PBEsol gives Cs₂HgPo₂ [C2/m] (+1% uniaxial strain along [001]) a volume of 51.3 Å³ per atom. r²SCAN+rVV10 gives K₂CoF₂Br₂ [C2/m] an energy of formation of -2.17 eV per atom.